Compound & Symmetry & Theory & Remark & Result & observed \\
\hline
Mn2Ge & P63/mmc & r²SCAN & - & shear modulus 45 GPa; elastic modulus 115 GPa & - \\
alpha-Al₂O₃ & - & GW (G0W0@HSE06) & - & calculated band gap 10.00 eV & band gap 8.8 eV (α (sapphire)) \\
Ag₂GaBSe₄ & No. 82 & r2SCAN+rVV10 & - & magnetization M 0.00 μB per atom & - \\
Zn₃SeS₂ & No. 9 & r2SCAN+rVV10 & - & E_form -0.92 eV per atom & - \\
V₈O & No. 136 & HSE06 & - & V/N 12.6 A^3/atom & - \\
Fe₅CoGa₂ & No. 115 & revTPSS & the magnetic order is undecided & magnetization M 1.45 μB per atom & - \\
Sr6BiO8 & Fm-3m & r²SCAN & - & ε at σ_max in tension 24 %; ideal strength in ⟨100⟩ tension 10.83 GPa & - \\
ordered ScSe₀.₂₅S₀.₇₅(201) surface & No. 65 & r²SCAN & - & work function Φ 2.73 eV & - \\
BiMg₂O₄ & No. 227 & HSE06 & - & calculated band gap 0.73 eV & - \\
HfMoSb4 & Cm & HSEsol & - & E_form -0.32 eV per atom & - \\
Sc₃OsO & No. 63 & r²SCAN & - & V/N 16.0 A^3/atom & - \\
Fe₅Al₆ & No. 71 & r²SCAN & - & bulk modulus B 129 GPa & - \\